A (100)-oriented film of intermetallic Ta2WMo6 (ca. 12 Å thick, in the ordered crystal's own setting) was studied in rev-vdW-DF2, where its density of states within about 0.2 eV of the Fermi energy equals 0.646 states/eV per atom.
intermetallic Ti4TaRu5 (P4/mmm) was studied in HSE06 hybrid DFT, where its calculated band gap Eg equals 0.00 eV.
Within r2SCAN meta-GGA, Co8Al3Si5 (cobalt aluminum silicide) (P1) is found to have an avg. distance from Al to its 13 NNs of 2.570 Å.
Within r2SCAN meta-GGA, the neutral Y vacancy in intermetallic YCoAl5 (P4/mmm) (simulation box of 28 atoms) is found to have a density of states within about 0.4 eV of the Fermi energy of 0.345 states/eV per atom.
Substitutional S on the O site (site 3 of 3) in BaMnO3 (barium manganese oxide) (R3m) (1 out of 18) was studied in r2SCAN meta-GGA, where its total spin moment ms of the cell equals 6 μ_B and its max. atomic spin moment ms equals 2.629 μ_B.
Y2RuCoSi2 (yttrium ruthenium cobalt silicide) (P-4m2) was studied in r2SCAN meta-GGA, where its density of states within about 0.4 eV of the Fermi energy equals 0.520 states/eV per atom.
Within HSE06 hybrid DFT, substitutional Pb on the Ti site in intermetallic TiAu4 (C2/m) (1 out of 6) (remark: doubtful: it includes the strain energy of another functional's geometry) is found to have a substitution energy of 1.91 eV.
Within r2SCAN+D3(BJ)-ATM, the (11-20) surface plane of BaZn2Sb2 (barium zinc antimonide) (P-3m1) (9.1 Å slab) is found to have a surface formation energy of 0.52 J m⁻².
Within DFT (PBEsol), the (1 1 0) surface plane of TiWN (titanium tungsten nitride) (I4_1md) (7.4 Å slab) is found to have a density of states within about 0.2 eV of the Fermi energy of 0.751 states/eV per atom.
Within r2SCAN meta-GGA, intermetallic BaAu3In3 (Pmmn) is found to have a bulk modulus K of 67 GPa.
Within LAK, a sheet of WMoO6 (Pm) (2 layers) (remark: doubtful) is found to have an E_vac − E_CBM of 8.17 eV.
Within vdW-DF-cx, BaAuAl6 (P4/mmm) is found to have a density of states within about 0.4 eV of the Fermi energy of 0.262 states/eV per atom.
Within HSE06 hybrid DFT, pyrite-type PtN2 is found to have a calculated widest gap in the density of states around EF of 2.455 eV and a calculated gap between the highest occupied and lowest unoccupied levels of 2.455 eV.
Within DFT (PBEsol), the neutral B vacancy in Pt2Ni3B2 (platinum nickel boride) (C2/m) (35-atom simulation cell, with respect to the elemental phases) is found to have an energy of formation of 1.29 eV.
Within DFT (PBEsol), Sb substituting for Si in Mg2Si (Pnma) (1 in 16) is found to have a substitution energy of -0.59 eV.
The neutral Sn vacancy in intermetallic MgScPd4Sn2 (R-3m) (32-atom simulation cell, with respect to the elemental phases) was studied in HSE06 hybrid DFT (remark: doubtful: it includes the strain energy of another functional's geometry), where its energy of formation equals 2.46 eV.